DFT results

| Formula | Space group | System | Method | Average outward movement of the atoms coordinating the defect site [angstrom] | Greatest distance moved by any host atom [angstrom] |
|---|---|---|---|---|---|
| Hf1 W1 Zn4 | F-43m, No. 216 | neutral Hf_{Zn}, 24-atom cell | DFT (r2SCAN) | 0.094 | 0.112 |
| As1 Rh1 Zr1 | F-43m, No. 216 | neutral Zr_{Rh}, 24-atom cell | DFT-PBEsol | 0.107 | 0.214 |